Calculations on NiRuSbTe3 in P21 with r2SCAN yield a heat of formation of -0.2 eV per atom.